First-principles data

* m-HfO2(-111), bare before treatment, with S on O sites at 0.8 nm⁻², recoil ejection of Hf from the surface, Hf pushed directly away from the surface along its normal, 5 Hf-O and 1 Hf-S bonds holding it, 1.13 Å beneath the uppermost atom, 1.31 nm² cell at 0 K: r2SCAN (remark: not checked against measurements) frozen-geometry removal energy E_rem of neutral Hf 23.47 eV
* bare p(2×2) buckled-dimer (100) surface of silicon modified by adding 8.5 bromine atoms per square nanometer, recoil ejection of Br from the surface, topmost Br, bonded to 1 surface Si atom, initial velocity along the outward normal, 1.18 nm² supercell, T = 0 K: HSE06 on r²SCAN geometries (remark: the same calculation in r2SCAN missed its lab check on differences between elements' cohesive energies) frozen-geometry removal energy E_rem of neutral Br 3.49 eV
* rearranged form of amorphous InGaZnO4 with OH, then modified (OH replaced by Br: 6.9 per nm²), recoil ejection of InBr from the surface, kick along the outward normal to the group InBr as a whole, which has 3 In-O and 2 In-Br bonds to the surface and whose In lies 1.83 Å below the highest atom, 1.16 nm² cell at 0 K: RPBE on r²SCAN geometries (remark: not checked against measurements; a learned potential made the glass) frozen-geometry removal energy E_rem of neutral InBr 4.71 eV
* GaSb(110) surface without adsorbates, recoil ejection of Ga from the surface, T = 0 K, cell area A = 1.58 nm², outward recoil ⊥ surface, Ga bound to 3 substrate Sb atoms, height −0.77 Å relative to the topmost atom: r2SCAN (remark: not checked against measurements) frozen-geometry removal energy E_rem of neutral Ga 4.87 eV
* initially clean GaAs(110) surface with Cl added to a coverage of 3.0 × 10¹⁴ cm⁻², recoil ejection of As from the surface, kick along the outward normal to the As atom, which has 2 As-Ga and 1 As-As bonds to the surface and lies 0.50 Å below the highest atom, 1.35 nm² cell at 0 K: HSE06 on r²SCAN geometries (remark: not checked against measurements) frozen-geometry removal energy E_rem of neutral As 5.11 eV
* initially bare cubic TaN(100), then modified (added F: 2.6 per nm²), recoil ejection of F from the surface, topmost F, bonded to 1 surface Ta atom, initial velocity along the outward normal, 0.77 nm² supercell, T = 0 K: r²SCAN+rVV10 on r²SCAN geometries (remark: not checked against measurements) frozen-geometry removal energy E_rem of neutral F 6.20 eV
* H-passivated 2×1 Ge(100) surface with each dimer atom capped by a single H, recoil ejection of Ge from the surface, kick along the outward normal to Ge, 4 Ge-Ge bonds to the surface, 2.72 Å below the highest atom, 1.28 nm² cell at 0 K: r²SCAN+rVV10 on r²SCAN geometries (remark: the same calculation in r2SCAN missed its lab check on differences between elements' cohesive energies) frozen-geometry removal energy E_rem of neutral Ge 7.79 eV
* TiN(100), N→O substituted (11.2 nm⁻²), from the bare surface, recoil ejection of Ti from the surface, T = 0 K, cell area A = 0.71 nm², outward recoil ⊥ surface, Ti bound to 5 substrate O atoms, height −0.88 Å relative to the topmost atom: r2SCAN (remark: not checked against measurements; the free atom's calculated spin isn't the real one's) frozen-geometry removal energy E_rem of neutral Ti 6.02 eV
* α-cristobalite SiO2(101) with 4.9 single silanols per nm², then modified (OH replaced by Cl: 1.2 per nm²), recoil ejection of Si from the surface, kick along the outward normal to the Si atom, which has 4 Si-O bonds to the surface and lies 2.77 Å below the highest atom, 1.63 nm² cell at 0 K: RPBE on r²SCAN geometries (remark: not checked against measurements) frozen-geometry removal energy E_rem of neutral Si 20.00 eV
* fluorinated anatase TiO2(101), with 5.2 terminal F and 5.2 bridging F per nm², recoil ejection of F from the surface, kick along the outward normal to the F atom, which has 1 F-Ti bond to the surface and is outermost, 1.16 nm² cell at 0 K: HSE06 on r²SCAN geometries (remark: not checked against measurements) frozen-geometry removal energy E_rem of neutral F 5.00 eV
* rearranged form of fluorinated wurtzite ZnO(10-10), with F, recoil ejection of F from the surface, topmost F, bonded to 2 Zn atoms of the slab, initial velocity along the outward normal, 1.34 nm² supercell, T = 0 K: r2SCAN (remark: not checked against measurements) frozen-geometry removal energy E_rem of neutral F 5.56 eV
* initially bare Cu(110), then modified (added S: 11.2 per nm²), recoil ejection of S from the surface, kick along the outward normal to the S atom, which has 4 S-Cu bonds to the surface and is outermost, 0.72 nm² cell at 0 K: r2SCAN (remark: this method missed its lab check on differences between elements' cohesive energies) frozen-geometry removal energy E_rem of neutral S 5.50 eV